Calculated properties

V3W2Ru [#123]
functional: r2SCAN
electrons per atom (filled shells, V 3d): 3.9
band centre from the Fermi level (filled shells, V 3d): -2.17 eV
electrons per atom (filled shells, W 5d): 5.0
band centre from the Fermi level (filled shells, W 5d): -2.53 eV
electrons per atom (filled shells, Ru 4d): 7.3
band centre from the Fermi level (filled shells, Ru 4d): -3.36 eV

Rb3Ac2BiS6 [C2/m]
functional: r2SCAN+rVV10
electrons per atom (filled shells, Ac 5f): 0.5
band centre from the valence band top (filled shells, Ac 5f): -2.28 eV
electrons per atom (filled shells, S 3p): 4.9
band centre from the valence band top (filled shells, S 3p): -1.03 eV

Tl2ZrI5Cl [#107]
functional: r2SCAN+rVV10
electrons per atom (filled shells, Tl 6s): 2.0
band centre from the valence band top (filled shells, Tl 6s): -4.70 eV
electrons per atom (filled shells, Tl 6p): 0.8
electrons per atom (filled shells, Zr 4d): 2.6
electrons per atom (filled shells, I 5p): 5.3
band centre from the valence band top (filled shells, I 5p): -1.83 eV

Pd3S2 [#155]
functional: r2SCAN
electrons per atom (filled shells, Pd 4d): 9.1
band centre from the Fermi level (filled shells, Pd 4d): -3.12 eV
electrons per atom (filled shells, S 3p): 4.4
band centre from the Fermi level (filled shells, S 3p): -4.89 eV

Li6V2OF11 [#1]
functional: r2SCAN+U
electrons per atom (filled shells, V 3d): 2.9
band centre from the valence band top (filled shells, V 3d): -3.15 eV
electrons per atom (filled shells, O 2p): 4.8
band centre from the valence band top (filled shells, O 2p): -3.95 eV
electrons per atom (filled shells, F 2p): 5.7
band centre from the valence band top (filled shells, F 2p): -4.50 eV

YMnInS3 [#62]
functional: r2SCAN+rVV10
electrons per atom (filled shells, S 3p): 4.8
band centre from the valence band top (filled shells, S 3p): -2.94 eV

AgAu6Bi [P4/mmm]
functional: r2SCAN
electrons per atom (filled shells, Ag 4d): 9.9
band centre from the Fermi level (filled shells, Ag 4d): -4.53 eV
electrons per atom (filled shells, Au 5d): 9.8
band centre from the Fermi level (filled shells, Au 5d): -4.25 eV
electrons per atom (filled shells, Bi 6s): 2.0
band centre from the Fermi level (filled shells, Bi 6s): -11.01 eV

Fe3Si [#194]
functional: r2SCAN
electrons per atom (filled shells, Fe 3d): 6.8
band centre from the Fermi level (filled shells, Fe 3d): -2.76 eV
electrons per atom (filled shells, Si 3p): 3.3
band centre from the Fermi level (filled shells, Si 3p): -4.71 eV

LaIrGa [#62]
functional: r2SCAN
electrons per atom (filled shells, La 5d): 2.2
band centre from the Fermi level (filled shells, La 5d): -2.73 eV
electrons per atom (filled shells, La 4f): 0.2
band centre from the Fermi level (filled shells, La 4f): -1.86 eV
electrons per atom (filled shells, Ir 5d): 8.0
band centre from the Fermi level (filled shells, Ir 5d): -2.44 eV

Ni8GaGe2 [#12]
functional: r2SCAN
electrons per atom (filled shells, Ni 3d): 8.9
band centre from the Fermi level (filled shells, Ni 3d): -1.93 eV
electrons per atom (filled shells, Ga 4s): 1.3
band centre from the Fermi level (filled shells, Ga 4s): -7.74 eV
electrons per atom (filled shells, Ga 4p): 2.6
band centre from the Fermi level (filled shells, Ga 4p): -4.12 eV

RbK2BiCl6 [R3]
functional: r2SCAN+rVV10
electrons per atom (filled shells, Rb 4p): 6.0
band centre from the valence band top (filled shells, Rb 4p): -8.70 eV
electrons per atom (filled shells, K 3p): 6.0
band centre from the valence band top (filled shells, K 3p): -11.45 eV
electrons per atom (filled shells, Bi 6s): 2.0
band centre from the valence band top (filled shells, Bi 6s): -8.54 eV

Ti2NiPdCu2In2 [P-4m2]
functional: r2SCAN
electrons per atom (filled shells, Ti 3d): 2.9
band centre from the Fermi level (filled shells, Ti 3d): -1.87 eV
electrons per atom (filled shells, Ni 3d): 8.9
band centre from the Fermi level (filled shells, Ni 3d): -1.94 eV
electrons per atom (filled shells, Pd 4d): 9.3
band centre from the Fermi level (filled shells, Pd 4d): -3.69 eV

Fe3PtSb8 [#10]
functional: r2SCAN
electrons per atom (filled shells, Sb 5p): 3.3
band centre from the Fermi level (filled shells, Sb 5p): -3.25 eV

KAgMnBr4 [#11]
functional: r2SCAN+U+rVV10
electrons per atom (filled shells, K 3p): 6.0
band centre from the valence band top (filled shells, K 3p): -12.80 eV
electrons per atom (filled shells, Ag 4d): 9.9
band centre from the valence band top (filled shells, Ag 4d): -2.11 eV
electrons per atom (filled shells, Mn 3d): 5.2
band centre from the valence band top (filled shells, Mn 3d): -3.29 eV

MgAu5Ge [#123]
functional: r2SCAN
electrons per atom (filled shells, Au 5d): 9.7
band centre from the Fermi level (filled shells, Au 5d): -4.65 eV
electrons per atom (filled shells, Ge 4s): 1.7
band centre from the Fermi level (filled shells, Ge 4s): -8.92 eV
electrons per atom (filled shells, Ge 4p): 3.1
band centre from the Fermi level (filled shells, Ge 4p): -4.19 eV

C10H6AgNO2 [P-1]
functional: r2SCAN+rVV10
electrons per atom (filled shells, N 2p): 3.5
band centre from the valence band top (filled shells, N 2p): -4.65 eV
electrons per atom (filled shells, H 1s): 0.7
band centre from the valence band top (filled shells, H 1s): -6.53 eV

Ti3V3Au2 [#25]
functional: r2SCAN
electrons per atom (filled shells, Ti 3d): 3.0
band centre from the Fermi level (filled shells, Ti 3d): -1.41 eV
electrons per atom (filled shells, V 3d): 4.0
band centre from the Fermi level (filled shells, V 3d): -1.28 eV
electrons per atom (filled shells, Au 5d): 9.4
band centre from the Fermi level (filled shells, Au 5d): -5.69 eV

K2Cu(C2O4)2·4H2O [#14]
functional: r2SCAN+U+rVV10
electrons per atom (filled shells, K 3p): 6.0
band centre from the valence band top (filled shells, K 3p): -10.87 eV
electrons per atom (filled shells, Cu 3d): 9.2
band centre from the valence band top (filled shells, Cu 3d): -3.32 eV
electrons per atom (filled shells, H 1s): 0.4
band centre from the valence band top (filled shells, H 1s): -6.63 eV

Cr3C2 [#62]
functional: r2SCAN
electrons per atom (filled shells, Cr 3d): 5.0
band centre from the Fermi level (filled shells, Cr 3d): -2.94 eV
electrons per atom (filled shells, C 2p): 3.3
band centre from the Fermi level (filled shells, C 2p): -4.86 eV

ScCrRh4In2 [#123]
functional: r2SCAN
electrons per atom (filled shells, In 5s): 1.1
band centre from the Fermi level (filled shells, In 5s): -6.47 eV
electrons per atom (filled shells, In 5p): 2.2
band centre from the Fermi level (filled shells, In 5p): -3.46 eV

K2AuTlO [#11]
functional: r2SCAN+rVV10
electrons per atom (filled shells, Tl 6p): 1.3
band centre from the valence band top (filled shells, Tl 6p): -3.15 eV
electrons per atom (filled shells, O 2p): 5.1
band centre from the valence band top (filled shells, O 2p): -2.03 eV

La2IrPd3Al4 [#115]
functional: r2SCAN
electrons per atom (filled shells, La 5d): 2.1
band centre from the Fermi level (filled shells, La 5d): -2.48 eV
electrons per atom (filled shells, La 4f): 0.2
band centre from the Fermi level (filled shells, La 4f): -2.03 eV
electrons per atom (filled shells, Ir 5d): 8.2
band centre from the Fermi level (filled shells, Ir 5d): -2.90 eV

Sc4ZrAl2 [#166]
functional: r2SCAN
electrons per atom (filled shells, Sc 3d): 1.8
band centre from the Fermi level (filled shells, Sc 3d): -1.18 eV
electrons per atom (filled shells, Zr 4d): 3.2
band centre from the Fermi level (filled shells, Zr 4d): -1.35 eV
electrons per atom (filled shells, Al 3p): 2.7
band centre from the Fermi level (filled shells, Al 3p): -1.97 eV

TlCuCr4Se8 [#216]
functional: r2SCAN
electrons per atom (filled shells, Tl 6s): 1.3
band centre from the Fermi level (filled shells, Tl 6s): -7.13 eV
electrons per atom (filled shells, Tl 6p): 1.5
electrons per atom (filled shells, Cu 3d): 9.7
band centre from the Fermi level (filled shells, Cu 3d): -1.61 eV
electrons per atom (filled shells, Cr 3d): 4.7

FeIr3 [#59]
functional: r2SCAN
electrons per atom (filled shells, Fe 3d): 6.5
band centre from the Fermi level (filled shells, Fe 3d): -3.36 eV
electrons per atom (filled shells, Ir 5d): 7.9
band centre from the Fermi level (filled shells, Ir 5d): -3.74 eV

Ba5Al5Sn [#187]
functional: r2SCAN
electrons per atom (filled shells, Sn 5p): 4.2
band centre from the Fermi level (filled shells, Sn 5p): -0.87 eV

Dy5Mg24 [#217]
functional: r2SCAN
electrons per atom (filled shells, Dy 5d): 2.8
band centre from the Fermi level (filled shells, Dy 5d): -1.26 eV

Y2Ni4PdAs3 [#115]
functional: r2SCAN
electrons per atom (filled shells, Y 4d): 2.2
band centre from the Fermi level (filled shells, Y 4d): -2.95 eV
electrons per atom (filled shells, Ni 3d): 8.9
band centre from the Fermi level (filled shells, Ni 3d): -2.01 eV
electrons per atom (filled shells, Pd 4d): 9.3
band centre from the Fermi level (filled shells, Pd 4d): -3.31 eV

CaCoCuGe2 [#119]
functional: r2SCAN
electrons per atom (filled shells, Ge 4p): 3.5
band centre from the Fermi level (filled shells, Ge 4p): -3.21 eV

Y2Ag3BiSe6 [#12]
functional: r2SCAN
electrons per atom (filled shells, Ag 4d): 9.9
band centre from the valence band top (filled shells, Ag 4d): -3.35 eV
electrons per atom (filled shells, Y 4d): 1.7
electrons per atom (filled shells, Bi 6s): 2.0
band centre from the valence band top (filled shells, Bi 6s): -10.49 eV
electrons per atom (filled shells, Bi 6p): 2.3

Sr2Sc2(B2O5)(BO3)2 [#2]
functional: r2SCAN
electrons per atom (filled shells, Sc 3d): 1.1
band centre from the valence band top (filled shells, Sc 3d): -3.19 eV
electrons per atom (filled shells, B 2p): 1.1
band centre from the valence band top (filled shells, B 2p): -4.42 eV
electrons per atom (filled shells, O 2p): 5.0
band centre from the valence band top (filled shells, O 2p): -2.71 eV

KTi2SbO6 [#15]
functional: r2SCAN
electrons per atom (filled shells, K 3p): 6.0
band centre from the valence band top (filled shells, K 3p): -11.64 eV
electrons per atom (filled shells, Ti 3d): 2.1
band centre from the valence band top (filled shells, Ti 3d): -3.17 eV
electrons per atom (filled shells, Sb 5s): 1.5
band centre from the valence band top (filled shells, Sb 5s): -5.54 eV